{"formula": "aqueous [CoCl5(H2O)]²⁻", "case": "octahedral, singlet", "xc": "B3LYP-D4/C-PCM with no outer waters", "remark": "a closed shell was kept, though an open one is lower; a species may have a lower form", "minimum cobalt-to-chlorine bond distance [Å]": 2.261, "maximum Co–Cl bond length [Å]": 2.325, "Co–O(H2O) bond length [Å]": 2.018}